DFT results

Formula & Method & Remark & Energy barrier for migration along [1$\bar{1}$0] of the pair formed by Si on an Al site and an Al vacancy [eV] & Energy barrier for migration along [11$\bar{1}$] of the pair formed by Si on an Al site and an Al vacancy [eV] & Si interstitial(cy) migration barrier along [1$\bar{1}$0] [eV] & Si interstitial(cy) migration barrier along [11$\bar{1}$] [eV] \\
\hline
Si diffusion along the Σ3 (112)[1-10] symmetric tilt grain boundary in fcc Al & DFT-PBEsol & the same calculation in r2SCAN missed its lab check & 0.56 & 0.66 & 0.38 & 0.80 \\